Calculated properties

Task: estimate the WC result for CuAl2-type Sn2Fe (under biaxial strain of -1.6% in the (001) plane).
Answer: electronic DOS in a window of about ±0.2 eV centered on the Fermi energy 0.527 states/eV per atom, near-E_F spin polarization -28.10 %, largest local spin magnetic moment μ_spin 1.550 μ_B, strain-induced change in total energy 6.293 meV atom⁻¹ and avg. in-plane stress (+ = tension) -3.545 GPa
Measurements on unstrained Sn2Fe (tetragonal, I4/mcm) find an ordered moment of 1.6 μB (for Fe, neutron diffraction).